At the r2SCAN+rVV10 level, RhSbSe₄ (C2/m, monoclinic) (at 300 K) shows a lattice thermal conductivity of 16 W m-1 K-1, an isotopically pure κph of 16 W m-1 K-1, a polycrystalline lattice thermal conductivity (100 nm grain size) of 8.2 W m-1 K-1, a lattice contribution to the thermal diffusivity of 9.5 mm²/s, a CV per unit volume of 1.66 MJ/(m³ K) and a heat-capacity-weighted anharmonic phonon linewidth as a percentage of frequency of 0.50.
According to DFT (r2SCAN), gallium ruthenium fluoride (GaRuF₆) (R3̄, rhombohedral) (at 300 K) has a lattice thermal conductivity of 13 W m-1 K-1, an isotopically pure κph of 13 W m-1 K-1, a polycrystalline lattice thermal conductivity (100 nm grain size) of 8.9 W m-1 K-1, a lattice contribution to the thermal diffusivity of 4.6 mm²/s, a CV per unit volume of 2.85 MJ/(m³ K) and a heat-capacity-weighted anharmonic phonon linewidth as a percentage of frequency of 2.4.
According to DFT (r2SCAN), Ho2O2S (P-3m1) (at 600 K) has an a-axis phonon thermal conductivity κph of 8.3 W m-1 K-1, a lattice thermal conductivity along the b axis of 8.3 W m-1 K-1 and a lattice thermal conductivity along the c axis of 5.5 W m-1 K-1.
At the DFT (r2SCAN) level, Ba3Sc2F12 (P4/mbm) (at 300 K) shows a lattice thermal conductivity of 1.9 W m-1 K-1, an isotopically pure κph of 1.9 W m-1 K-1, a polycrystalline lattice thermal conductivity (100 nm grain size) of 1.6 W m-1 K-1, a lattice contribution to the thermal diffusivity of 0.77 mm²/s, a CV per unit volume of 2.45 MJ/(m³ K) and a heat-capacity-weighted anharmonic phonon linewidth as a percentage of frequency of 4.2.
At the DFT (r2SCAN) level, beryllium aluminum sulfide (BeAl₂S₄) (I4̄2m, tetragonal) (at 600 K) shows a lattice thermal conductivity of 12 W m-1 K-1, an isotopically pure κph of 12 W m-1 K-1, a polycrystalline lattice thermal conductivity (100 nm grain size) of 7.2 W m-1 K-1, a lattice contribution to the thermal diffusivity of 5.9 mm²/s, a CV per unit volume of 2.03 MJ/(m³ K) and a heat-capacity-weighted anharmonic phonon linewidth as a percentage of frequency of 1.3.
At the r2SCAN+rVV10 level, Cd₂Br₃F (C2/m, monoclinic) (at 300 K) shows an a-axis phonon thermal conductivity κph of 0.70 W m-1 K-1, a lattice thermal conductivity along the b axis of 2.6 W m-1 K-1 and a lattice thermal conductivity along the c axis of 1.4 W m-1 K-1.
At the DFT (r2SCAN) level, Ca5VN5 (Pbcm) (at 600 K) shows an a-axis phonon thermal conductivity κph of 2.4 W m-1 K-1, a lattice thermal conductivity along the b axis of 2.4 W m-1 K-1 and a lattice thermal conductivity along the c axis of 2.7 W m-1 K-1.
According to DFT (r2SCAN), clinopyroxene CaZnGe2O6 (C2/c) (at 600 K) has a lattice thermal conductivity of 2.4 W m-1 K-1, an isotopically pure κph of 2.4 W m-1 K-1, a polycrystalline lattice thermal conductivity (100 nm grain size) of 2.1 W m-1 K-1, a lattice contribution to the thermal diffusivity of 0.75 mm²/s, a CV per unit volume of 3.18 MJ/(m³ K) and a heat-capacity-weighted anharmonic phonon linewidth as a percentage of frequency of 5.3.
At the r2SCAN+U level, rutile-type vanadium(II) fluoride (at 600 K) shows an a-axis phonon thermal conductivity κph of 5.0 W m-1 K-1, a lattice thermal conductivity along the b axis of 5.0 W m-1 K-1 and a lattice thermal conductivity along the c axis of 8.1 W m-1 K-1.
According to DFT (r2SCAN), calcium tin oxide (Ca₃Sn₂O₇) (Cmc2₁, orthorhombic) (at 300 K) has a lattice thermal conductivity of 4.8 W m-1 K-1, an isotopically pure κph of 4.8 W m-1 K-1, a polycrystalline lattice thermal conductivity (100 nm grain size) of 3.4 W m-1 K-1, a lattice contribution to the thermal diffusivity of 1.9 mm²/s, a CV per unit volume of 2.53 MJ/(m³ K) and a heat-capacity-weighted anharmonic phonon linewidth as a percentage of frequency of 2.0.
At the r2SCAN+U level, SrCaCoF7 (Pnma) (at 300 K) shows a lattice thermal conductivity of 1.2 W m-1 K-1, an isotopically pure κph of 1.2 W m-1 K-1, a polycrystalline lattice thermal conductivity (100 nm grain size) of 1.1 W m-1 K-1, a lattice contribution to the thermal diffusivity of 0.46 mm²/s, a CV per unit volume of 2.51 MJ/(m³ K) and a heat-capacity-weighted anharmonic phonon linewidth as a percentage of frequency of 7.3.
At the r2SCAN+U level, CrHfTaO6 (P42nm) (at 600 K) shows an a-axis phonon thermal conductivity κph of 5.2 W m-1 K-1, a lattice thermal conductivity along the b axis of 5.2 W m-1 K-1 and a lattice thermal conductivity along the c axis of 5.6 W m-1 K-1.